DFT results

We ran r²SCAN on YTbCF$_{2}$ (P3m1) and found that its minimum yttrium–fluorine bond distance d$_{min}$ is 2.38 Å, its minimum terbium–fluorine bond distance d$_{min}$ is 2.39 Å and its minimum yttrium–carbon bond distance d$_{min}$ is 2.52 Å. When EuPaIr2 (Pmmn) is calculated with r²SCAN, the minimum protactinium–iridium bond distance d$_{min}$ is 2.73 Å and the minimum europium–iridium bond distance d$_{min}$ is 3.02 Å. We ran r²SCAN on DyCuSi (P63/mmc) and found that its minimum copper–silicon bond distance d$_{min}$ is 2.37 Å and its minimum dysprosium–copper bond distance d$_{min}$ is 3.03 Å. We ran r²SCAN+rVV10 on C$_{6}$H$_{4}$ClOTl (I$\bar{4}$) and found that its minimum hydrogen–carbon bond distance d$_{min}$ is 1.08 Å, its minimum carbon–oxygen bond distance d$_{min}$ is 1.33 Å, its NN C–C separation is 1.39 Å, its minimum carbon–chlorine bond distance d$_{min}$ is 1.74 Å and its minimum thallium–oxygen bond distance d$_{min}$ is 2.54 Å. When VMgRbI$_{6}$ (C2) is calculated with r²SCAN+U+rVV10, the minimum vanadium–iodine bond distance d$_{min}$ is 2.76 Å, the minimum magnesium–iodine bond distance d$_{min}$ is 2.89 Å and the minimum rubidium–iodine bond distance d$_{min}$ is 3.57 Å. When ZnPt$_{15}$Mg$_{4}$ (P4/mmm) is calculated with r²SCAN, the NN Pt–Pt separation is 2.75 Å, the minimum platinum–zinc bond distance d$_{min}$ is 2.75 Å and the minimum magnesium–platinum bond distance d$_{min}$ is 2.77 Å. When BaAgAuSn2 (I-4m2) is calculated with r²SCAN, the minimum silver–tin bond distance d$_{min}$ is 2.80 Å, the minimum gold–tin bond distance d$_{min}$ is 2.80 Å and the minimum barium–tin bond distance d$_{min}$ is 3.73 Å. We ran r²SCAN on Au$_{5}$CuPd (Cmmm) and found that its minimum palladium–gold bond distance d$_{min}$ is 2.77 Å, its NN Au–Au separation is 2.80 Å and its minimum copper–gold bond distance d$_{min}$ is 2.80 Å. We ran r²SCAN on Zr3Tc2Al (P4/mmm) and found that its minimum zirconium–technetium bond distance d$_{min}$ is 2.80 Å and its minimum zirconium–aluminum bond distance d$_{min}$ is 2.93 Å. We ran r²SCAN on SrNdCuS3 (Pnma) and found that its minimum copper–sulfur bond distance d$_{min}$ is 2.33 Å, its minimum neodymium–sulfur bond distance d$_{min}$ is 2.80 Å and its minimum strontium–sulfur bond distance d$_{min}$ is 3.03 Å. We ran r²SCAN on Pt$_{4}$Pd$_{4}$Sb (I4/mmm) and found that its NN Pt–Pt separation is 2.77 Å, its NN Pd–Pd separation is 2.78 Å and its minimum platinum–antimony bond distance d$_{min}$ is 2.79 Å. We ran r²SCAN on InZn$_{2}$Rh$_{4}$Hf (P4/mmm) and found that its minimum hafnium–rhodium bond distance d$_{min}$ is 2.69 Å, its minimum rhodium–indium bond distance d$_{min}$ is 2.69 Å and its minimum rhodium–zinc bond distance d$_{min}$ is 2.69 Å. We ran r²SCAN on V4Co2Ir3 (C2/m) and found that its minimum vanadium–cobalt bond distance d$_{min}$ is 2.54 Å and its minimum vanadium–iridium bond distance d$_{min}$ is 2.55 Å. We ran r²SCAN on Ni2CoSi (P21/m) and found that its minimum cobalt–silicon bond distance d$_{min}$ is 2.31 Å and its minimum nickel–silicon bond distance d$_{min}$ is 2.31 Å. When Co2Al (Cmcm) is calculated with r²SCAN, the NN Co–Co separation is 2.41 Å and the minimum cobalt–aluminum bond distance d$_{min}$ is 2.45 Å. We ran r²SCAN on InCu$_{5}$P (P4/mmm) and found that its minimum copper–phosphorus bond distance d$_{min}$ is 2.34 Å, its NN Cu–Cu separation is 2.59 Å and its minimum copper–indium bond distance d$_{min}$ is 2.69 Å. When SnZnCa$_{2}$O$_{5}$ (Cmc2$_{1}$) is calculated with r²SCAN, the minimum zinc–oxygen bond distance d$_{min}$ is 1.95 Å, the minimum tin–oxygen bond distance d$_{min}$ is 2.02 Å and the minimum calcium–oxygen bond distance d$_{min}$ is 2.29 Å. When MoTl$_{3}$Br$_{7}$ (Cm) is calculated with r²SCAN+U+rVV10, the minimum molybdenum–bromine bond distance d$_{min}$ is 2.61 Å and the minimum thallium–bromine bond distance d$_{min}$ is 2.89 Å. When Ir$_{7}$Hf$_{4}$Ge$_{6}$ (Im$\bar{3}$m) is calculated with r²SCAN, the minimum iridium–germanium bond distance d$_{min}$ is 2.54 Å and the minimum hafnium–iridium bond distance d$_{min}$ is 2.88 Å. When C$_{13}$H$_{18}$N$_{4}$O$_{2}$S (P$\bar{1}$) is calculated with r²SCAN+rVV10, the minimum hydrogen–oxygen bond distance d$_{min}$ is 1.00 Å, the minimum hydrogen–nitrogen bond distance d$_{min}$ is 1.02 Å, the minimum carbon–hydrogen bond distance d$_{min}$ is 1.08 Å, the minimum carbon–nitrogen bond distance d$_{min}$ is 1.15 Å, the minimum carbon–oxygen bond distance d$_{min}$ is 1.35 Å and the NN C–C separation is 1.39 Å. We ran r²SCAN on SrSbS$_{3}$ (Pnma) and found that its minimum antimony–sulfur bond distance d$_{min}$ is 2.47 Å and its minimum strontium–sulfur bond distance d$_{min}$ is 3.09 Å. When MnPdPtIn (I-4m2) is calculated with r²SCAN, the minimum manganese–palladium bond distance d$_{min}$ is 2.77 Å, the minimum manganese–platinum bond distance d$_{min}$ is 2.77 Å and the minimum palladium–indium bond distance d$_{min}$ is 2.77 Å. When Ga$_{5}$IrTi (P4/mmm) is calculated with r²SCAN, the minimum iridium–gallium bond distance d$_{min}$ is 2.51 Å, the NN Ga–Ga separation is 2.79 Å and the minimum titanium–gallium bond distance d$_{min}$ is 2.79 Å. When In$_{4}$Mg$_{4}$Ca$_{5}$ (I4/m) is calculated with r²SCAN, the minimum magnesium–indium bond distance d$_{min}$ is 2.95 Å and the minimum calcium–indium bond distance d$_{min}$ is 3.29 Å. When ZnGa3 (P4/mmm) is calculated with r²SCAN, the NN Ga–Ga separation is 2.61 Å and the NN Zn–Zn separation is 2.61 Å. When MnAg$_{2}$Rb$_{3}$Cl$_{9}$ (P$\bar{3}$m1) is calculated with r²SCAN+U+rVV10, the minimum manganese–chlorine bond distance d$_{min}$ is 2.44 Å, the minimum silver–chlorine bond distance d$_{min}$ is 2.53 Å and the minimum rubidium–chlorine bond distance d$_{min}$ is 3.53 Å. When AgK$_{2}$ (P6/mmm) is calculated with r²SCAN, the NN K–K separation is 3.39 Å and the NN Ag–Ag separation is 3.82 Å. We ran r²SCAN on Ni$_{5}$Mo (P$\bar{6}$2m) and found that its NN Ni–Ni separation is 2.48 Å and its minimum molybdenum–nickel bond distance d$_{min}$ is 2.52 Å. When C$_{10}$H$_{10}$FeN$_{12}$O$_{2}$ (P2$_{1}$/c) is calculated with r²SCAN+rVV10, the minimum oxygen–hydrogen bond distance d$_{min}$ is 0.98 Å, the minimum carbon–hydrogen bond distance d$_{min}$ is 1.08 Å, the NN N–N separation is 1.31 Å, the minimum carbon–nitrogen bond distance d$_{min}$ is 1.33 Å and the minimum iron–nitrogen bond distance d$_{min}$ is 1.96 Å. When Cd$_{3}$Zn$_{3}$B$_{4}$O$_{12}$ (R3) is calculated with r²SCAN, the minimum boron–oxygen bond distance d$_{min}$ is 1.38 Å, the minimum zinc–oxygen bond distance d$_{min}$ is 1.93 Å and the minimum cadmium–oxygen bond distance d$_{min}$ is 2.17 Å. When PuBiY$_{2}$O$_{8}$ (Cmmm) is calculated with r²SCAN, the minimum plutonium–oxygen bond distance d$_{min}$ is 2.00 Å, the minimum yttrium–oxygen bond distance d$_{min}$ is 2.17 Å and the minimum bismuth–oxygen bond distance d$_{min}$ is 2.23 Å. We ran r²SCAN+rVV10 on La$_{8}$SiAs$_{5}$ (I$\bar{4}$) and found that its minimum lanthanum–silicon bond distance d$_{min}$ is 3.02 Å and its minimum lanthanum–arsenic bond distance d$_{min}$ is 3.03 Å.